DFT results

## amorphous InGaZnO4, H atom (of a hydroxyl; nearest O at 0.982 and 1.86 Å; its O has Ga at 2.00 Å (which has 5 O), In at 2.28 Å (5 O)) at interstitial H (charge +1; as a hydroxyl; nearest metals Ga at 2.4 Å, In at 2.6 Å, Ga at 2.8 Å, Ga at 2.9 Å and Zn at 3.0 Å)
HSE06 on r2SCAN geometries results
remark: such values missed their lab check, which had only other elements; a learned potential made the glass; includes a lasting rearrangement of the glass
quadrupole coupling C_Q of ²H: 0.242 MHz
field-gradient asymmetry η: 0.10